Computed values

Calculations on CsEuAg2Te4 (P4mm) with HSE06 yield a calculated energy band gap of 0.00 eV. Calculations on La4PdO7 (C2/m) with HSE06 yield a calculated energy band gap of 2.19 eV.